- amorphous SiO2 with 4.1 OH per nm², reaction O-[C4H12NSi]* + MoOCl4 → O-MoCl4(O[C4H12NSi])* at a full inhibitor layer of bis(dimethylamino)dimethylsilane (bound by SiMe2(NMe2)2 + H* → SiC4H12N* + C2H7N; 2.1 per nm²), 1.45 nm² cell: rev-vdW-DF2//r2SCAN+rVV10 (remark: not checked against measurements; its electronic state is in doubt; one patch of a glass that a learned potential made; the adsorbed precursor is ionized, so this holds only at about one per cell; the slab has a lower form) activation barrier relative to the adsorbed state 2.31 eV
- otherwise clean Si(001)-2×1, reaction Br* + H* → HBr(g) (recombinative desorption) at the two atoms of one dimer (Ge-Br and Ge-H), 2.36 nm² cell: r2SCAN+rVV10 (remark: this method missed its lab check on barriers; no saddle was found) energy barrier 2.16 eV
- NH₂/NH-terminated β-Si₃N₄(0001) (6.0 NH₂/nm², 6.0 NH/nm²), etch step (*N)2(*NH)SiF + HCl(g) + NH3(g) → (*N)2SiClF···*NH2 + NH3(g) (HCl adding across the Si-N back bond (to *NH), with NH3 as the proton's relay), 1.50 nm² cell: HSE06-D3(BJ)//r2SCAN+rVV10 with a CCSD(T) cluster correction (remark: r2SCAN+rVV10 missed its lab check on barriers; a higher saddle may lie on the way; the saddle covers only a later part of the step) activation energy E_a referenced to the path's starting point 2.63 eV, saddle-point energy relative to the separated-reactant asymptote 1.53 eV
- Si(100)(2×1) saturated with one NH₂/H pair per dimer (all NH₂ on one side of the row), reaction C4H9S* → C4H8 + SH* at a full inhibitor layer of butanethiol (bound by BuSH + NH2* → C4H9S* + NH3; 3.4 per nm²), 1.18 nm² cell: r2SCAN+rVV10 (remark: this method missed its lab check on layers' densities and losses) energy barrier 2.61 eV, ΔE_r (products adsorbed on the surface) 0.87 eV, reaction energy with products at infinite separation 1.31 eV, desorption energy of the gaseous by-product 0.44 eV
- amorphous Al2O3, reaction Al-O + H2 → Al-H + H-O of one molecule with one Al-O bond, at one 1.83 Å bond picked as typical, with the attacked Al bonded to 5 O, and the leaving O to 3 Al at angles of 98° and 107° to the bond: PBE0-D3(BJ) on r2SCAN+rVV10 geometries (remark: barely checked against measurements; a learned potential made the glass; probably about 0.2 eV too low, to judge by coupled cluster on molecules; the search is unsure in glasses with a metal; includes the molecule's move from another atom, where it may react more easily) activation energy relative to the molecule's lowest-energy state next to the bond 1.38 eV
- clean Si(001)-2×1, with its top layer of Ge, reaction Bi (second layer) + Ge (top layer) → Bi (top layer) + Ge (second layer) (direct exchange between the top two layers; the two bonded atoms swap places directly, with no adatom or vacancy to help), 2.36 nm² cell: RPBE//r2SCAN+rVV10 (remark: not checked against measurements) energy barrier 0.56 eV, energy barrier of the reverse step 1.58 eV
- clean (1̄11) facet of m-ZrO₂, etch step *Zr + *OH + HBr(g) → *Zr-Br + H2O(g) (HBr turning OH into H2O; once the site has reacted with 1 HBr), 1.33 nm² cell: RPBE//r2SCAN+rVV10 (remark: not checked against measurements) E_a from the adsorbed state 0.06 eV, saddle-point energy relative to the separated reactants 0.11 eV, reverse barrier from the adsorbed products 0.32 eV, highest overall barrier between any state and a later state, with the desorption step counted 0.11 eV
- amorphous HfO₂ with 6.7 OH per 100 Å² of surface, reaction C3H9OSi* + H* → C3H10OSi at a full inhibitor layer of methoxytrimethylsilane (bound by SiMe3(OMe) + H* → SiC3H9* + CH4O; 2.5 per nm²), 1.19 nm² cell: r2SCAN+rVV10 (remark: this method missed its lab check on layers' densities and losses; one patch of a glass that a learned potential made) energy barrier 0.80 eV, ΔE_r (products adsorbed on the surface) 0.79 eV, reaction energy with products at infinite separation 2.28 eV, desorption energy of the gaseous by-product 1.49 eV
- Cu(111) (clean surface), reaction Si(nPr)(OMe)3 → Si(nPr)(OMe)2* + OMe* (Si(nPr)(OMe)3 = trimethoxy(propyl)silane), 1.48 nm² cell: RPBE//r2SCAN+rVV10 (remark: r2SCAN+rVV10 missed its lab check on barriers) activation barrier relative to the adsorbed state 1.61 eV, ΔE‡ relative to the separated reactants 2.38 eV
- bare (100) face of TiN, reaction RuCp2 → C10H9Ru* + H* (by C-H scission, with the H going to the surface's N; RuCp2 = bis(cyclopentadienyl)ruthenium) at a full inhibitor layer of aniline (bound by aniline → C6H6N* + ½ H2; 4.5 per nm²), 1.78 nm² cell: rev-vdW-DF2//r2SCAN+rVV10 (remark: not checked against measurements; from a constrained structure, not a true saddle; its electronic state is in doubt) activation barrier relative to the adsorbed state 4.92 eV